Compound	Symmetry	System	Method	Remark	Result
orthorhombic CuGeO3	-	Ag dopant on a Ge site (AgGe), 1 in 8	rVV10	not the ground state	substitution energy 5.29 eV
TiZrCN	P4mm	H substituting for C (next to 5 Ti and 1 Zr), 1 in 8	DFT (PBEsol)	-	substitution energy 0.39 eV
ordered Sr0.2Ca0.8S	#12	-	DFT (r2SCAN)	-	formation energy -2.47 eV per atom
Fe3CoPt4	P4/mmm	(110) surface, 5.7 Å film	DFT (PBEsol)	-	surface energy 2.57 J/m²
Ti4CO5	P-1	neutral O vacancy (site 3 of 3), 30-atom cell, from the pure elements	WC	doubtful: it includes the strain energy of another functional's geometry	formation energy 5.37 eV
GeSiCSn	#25	(100) slab, 12.6 Å film	r²SCAN+SOC	-	work function 4.78 eV
Au4C6Se3S3	P1	-	B3LYP	-	calculated band gap 0.88 eV
HgGa2Te2Se2	#1	-	hybrid DFT (HSE06)	-	calculated band gap 1.54 eV
Ru6NiCu2Al5	#99	Fe dopant on a Ru site (FeRu) (site 3 of 6), 16.7% Fe	PBEsol+DMFT	-	largest lasting moment of a d shell in the paramagnet 1.402 μB; largest instantaneous moment of a d shell 2.093 μB
AsO2	-	Br dopant on an O site (BrO) (site 1 of 3) in a sheet, 1 in 16	LAK	doubtful	ionization energy 6.79 eV
VW3Cr2B4	#5	neutral B monovacancy (v_B) (site 1 of 3), 30-atom cell	DFT (PBEsol)	doubtful: it relaxed to a cell whose proportions differ from the given one's by over 8%	density of states within about 0.4 eV of the Fermi level 0.550 states/eV per atom
Zr2Ru3NiSi3	#38	-	DFT (r2SCAN)	-	lattice constant a 3.654 Å; lattice constant b 10.91 Å; lattice constant c 6.686 Å; density 7.831 g/cm³; mean distance to the nearest neighbour 2.487 Å; mean distance from Si to its 9 nearest neighbours 2.591 Å
CaScB4	#191	Lu dopant on a Sc site (LuSc), 1 in 4	rMS-RPBEl	-	density of states within about 0.4 eV of the Fermi level 0.218 states/eV per atom
Mg2CdZnO4	P3m1	-	hybrid DFT (HSE06)	-	calculated smallest direct gap 2.284 eV; hole mass (harmonic mean over directions) 1.187 m_e
Ag9Cu	#83	(110) slab, 18.0 Å film	DFT (r2SCAN)	-	mean distance to the nearest neighbour 2.797 Å; distance between the film's outermost nuclei 17.11 Å; shortest distance between two atoms 2.717 Å
Zr3IrGa5	#157	neutral Ga monovacancy (VGa) (12-fold site), 27-atom cell	hybrid DFT (HSE06)	-	density of states within about 0.4 eV of the Fermi level 0.287 states/eV per atom